Computed values

Task: estimate the r2SCAN on HSE06 geometries result for the N-N pair (NO–NO) in cubic yttrium oxide (-1 charge state, S = 1/2, symmetry close to C2) (remark: this charge is never the stable one).
Answer: total nitrogen spin population 0.92 electrons, total oxygen spin population 0.05 electrons and total yttrium spin population 0.02 electrons

Task: estimate the DD-PBE0 on HSE06 geometries result for the Ti-N pair (TiZr–NO) in monoclinic zirconia (q = +2, S = 1/2, 3-fold coordinated O site with a mean Zr–O distance of 2.09 Å, approximate C1 symmetry).
Answer: total nitrogen spin population 0.78 electrons, total oxygen spin population 0.24 electrons, total titanium spin population -0.03 electrons and total zirconium spin population 0.02 electrons

Task: estimate the r2SCAN on HSE06 geometries result for substitutional Nb on the Si site (NbSi) in β-silicon nitride [P6$_{3}$/m] (net charge 0, electron spin 1/2, roughly Cs local symmetry).
Answer: total nitrogen spin population 0.20 electrons, total niobium spin population 0.69 electrons and total silicon spin population 0.10 electrons